Simulation summary

orthorhombic In4IrSr (space group Pmma, no. 51) was studied in r²SCAN, where its volume equals 24.2 Å³ per atom.
monoclinic GaY5Te4 (space group C2/c, no. 15) was studied in r2SCAN+rVV10, where its net magnetic moment equals 0.00 μB per atom.
triclinic CaSi4O9 (space group P-1, no. 2) was studied in r²SCAN, where its formation energy equals -3.06 eV per atom.
orthorhombic TlTcFe2 (space group Cmcm, no. 63) was studied in r²SCAN (remark: the magnetic order is undecided), where its net magnetic moment equals 1.39 μB per atom.
La2Zr2O5SeS (space group Cmcm) was studied in r²SCAN, where its net magnetic moment equals 0.00 μB per atom.
Within r2SCAN+U, Na2Ni3O7 (space group P-1) is found to have a volume of 10.7 Å³ per atom.
Li3Ti3Nb5Co8Si8 (space group Amm2) was studied in r²SCAN, where its density equals 6.13 g/cm³, its energy above competing phases equals 46 meV/atom and its cohesive energy equals 5.27 eV/atom.
the (110) orthorhombic TiGd3O5N surface (space group Cmc21, no. 36) was studied in r²SCAN, where its surface energy equals 1.05 J/m².
The (103) surface of Al3SbP2 (space group P-421m) was studied in r2SCAN+rVV10, where its surface energy equals 0.94 J/m².
Within r2SCAN+U, neutral v_V in rhombohedral VCa3O4 (space group R-3m, no. 166) (V-rich chemical potentials) is found to have a formation energy of 1.79 eV.
CsMgSiTe3 (space group P-31m) was studied in r2SCAN with spin-orbit coupling, where its spin splitting at the valence edge in r2SCAN equals 0.000 meV, its linear coefficient of the valence edge's spin splitting in r2SCAN equals 0.00 eV Å, its share of Rashba's pattern in the valence edge's spins in r2SCAN equals 0.00 %, its spin splitting at the conduction edge in r2SCAN equals 0.000 meV and its linear coefficient of the conduction edge's spin splitting in r2SCAN equals 0.00 eV Å.
Within r²SCAN, monoclinic AlMgYGeO6 (space group P21/c, no. 14) is found to have a density of 4.44 g/cm³, an energy above competing phases of 39 meV/atom and a cohesive energy of 6.01 eV/atom.
Ta2RuAu (space group Pmma) was studied in r²SCAN, where its density equals 16.42 g/cm³, its energy above competing phases equals 112 meV/atom, its cohesive energy equals 6.58 eV/atom and its states at Fermi level equals 0.64 per eV per atom.
Within r2SCAN+U, Ni3(BO3)2 (space group Pnnm) is found to have a bulk modulus of 168 GPa.
Within r²SCAN, the (110) orthorhombic GaCoSc surface (space group Pnma, no. 62) is found to have a work function of 3.89 eV.
Within r2SCAN+rVV10, tetragonal ZnTeO4 (space group I41md, no. 109) is found to have a density of 6.42 g/cm³, an energy above competing phases of 55 meV/atom and a cohesive energy of 3.85 eV/atom.
The (001) surface of CsAl3Sb2Te2 (space group I-4m2) was studied in r2SCAN+rVV10, where its semilocal ionisation energy equals 1.60 eV and its semilocal electron affinity equals 0.18 eV.
the (10-1) monoclinic ZrCuRbS3 surface (space group P21/m, no. 11) was studied in r²SCAN, where its surface energy equals 0.37 J/m².
the (12-32) rhombohedral GaFe8 surface (space group R-3, no. 148) was studied in r²SCAN, where its surface energy equals 2.38 J/m².
Within r²SCAN, inverse perovskite Ba3GeO (space group Pnma, no. 62) is found to have a shear modulus of 22 GPa and a Young's modulus of 56 GPa.
orthorhombic TiBa2O4 (space group Pnma, no. 62) was studied in r2SCANh, where its calculated band gap equals 3.29 eV.
Within r2SCANh, monoclinic Al7Zn8GeSiP7S8 (space group Cm, no. 8) is found to have a net magnetic moment of 0.00 μB per atom.
rhombohedral SnGaO2 (space group R-3m, no. 166) was studied in r²SCAN (remark: with most of the surface rearranged), where its elongation of the equilibrium shape equals 1, its flatness of the equilibrium shape equals 1.15, its share of the equilibrium shape on its main form of face equals 65 %, its mean surface energy of the equilibrium shape equals 0.45 J/m², its formation energy of a 5 nm particle equals -1.472 eV per atom and its sphericity of the equilibrium shape equals 0.88.
Cu4Te5Se (space group Pmmn) was studied in r²SCAN, where its density equals 6.72 g/cm³, its energy above competing phases equals 84 meV/atom, its cohesive energy equals 2.96 eV/atom and its states at Fermi level equals 0.58 per eV per atom.
the (211) L12 PtNi3 surface was studied in r²SCAN, where its work function equals 4.69 eV.
the (1-10) triclinic Mo2W4Y5O26 surface (space group P-1, no. 2) (on: anion) was studied in r2SCAN+U, where its adsorption energy of H on an anion equals -3.01 eV.
Within r²SCAN, trigonal ZrScTe2 (space group P-3m1, no. 164) is found to have a calculated band gap of 0.00 eV.
Within r²SCAN, the (201) monoclinic FeGe16Si6O48P surface (space group C2, no. 5) (remark: may be polar) is found to have a surface energy of 1.22 J/m².
Within r²SCAN, the (010) triclinic Hf12O23 surface (space group P1, no. 1) is found to have a surface energy of 1.48 J/m².
monoclinic NbCs6Sb3 (space group P21/m, no. 11) was studied in r2SCAN+rVV10, where its density equals 4.66 g/cm³, its energy above competing phases equals 117 meV/atom and its cohesive energy equals 2.44 eV/atom.
Within r²SCAN, monoclinic Nb3LaO9 (space group C2/m, no. 12) is found to have a volume of 14.1 Å³ per atom.
Within r²SCAN, the (021) orthorhombic Pt3CdO6 surface (space group Cmmm, no. 65) is found to have an adsorption energy of whole H2O in the try's functional of -1.16 eV.